At the DFT (r2SCAN) level, YPt2Sn2 in P21/m shows a mass density of 10.56 g cm⁻³, a cohesive energy E_c of 5.27 eV/atom and a DOS at the Fermi level of 0.30 per eV per atom.

According to DFT (r2SCAN), SrCu2Te2 in P-3m1 has a mass density of 6.12 g cm⁻³, a formation energy with respect to competing phases of 87 meV/atom and a cohesive energy E_c of 3.59 eV/atom.

According to r2SCAN+U, KCrF3 (potassium chromium trifluoride) in I4/mcm has a mass density of 3.35 g cm⁻³ and a formation energy with respect to competing phases of 47 meV/atom.

According to r2SCAN+rVV10, RbBe2CN3 in Amm2 has a mass density of 2.63 g cm⁻³, a formation energy with respect to competing phases of 18 meV/atom and a cohesive energy E_c of 5.22 eV/atom.